At the BEEF-vdW level, Cd₂Co₂AuRhTa₂ [#115] (+2% isotropic strain within the (110) plane) shows a net magnetization of 0.13 μ_B/atom.

According to PET-OMat-S (machine-learned potential), Rb2Au6SnPb [R3m] has an elastic modulus C11 of 68.97 GPa, an elastic modulus C12 of 44.35 GPa, an elastic modulus C13 of 20.89 GPa, an elastic modulus C33 of 28.03 GPa and an elastic modulus C44 of -0.42 GPa.